{"formula": "ordered Na0.4Li0.6F", "sg": "I4/mmm, no. 139", "xc": "HSE06", "calculated bandgap energy [eV]": 9.2}
{"formula": "CdSnO2", "sg": "P21/m, no. 11", "case": "at 8 GPa", "xc": "PBE0@PBE", "calculated bandgap energy [eV]": 1.3}
{"formula": "Ba2MnMoO6", "sg": "I4/mmm", "xc": "r²SCAN", "remark": "not the ground state", "calculated bandgap energy [eV]": 0.3}
{"formula": "SnPbZrNbO6", "sg": "Imm2", "case": "+3% uniaxial strain along [100]", "xc": "SCAN", "calculated bandgap energy [eV]": 0.0}
{"formula": "GeHf2N4", "sg": "Pm, no. 6", "xc": "PBE0@PBE", "calculated bandgap energy [eV]": 3.3}
{"formula": "KZnCO3F", "sg": "P-6m2", "xc": "LDA", "calculated bandgap energy [eV]": 1.4}
{"formula": "FeCr2S2Se2", "sg": "C2/m, no. 12", "case": "+1.6% biaxial strain in the (001) plane, other dimensions held", "xc": "vdW-DF-C09", "calculated bandgap energy [eV]": 0.0}
{"formula": "ordered In0.5Ga0.5S0.25Se0.75", "sg": "P3m1, no. 156", "case": "at 1 GPa", "xc": "HSE06@PBE", "calculated bandgap energy [eV]": 1.3}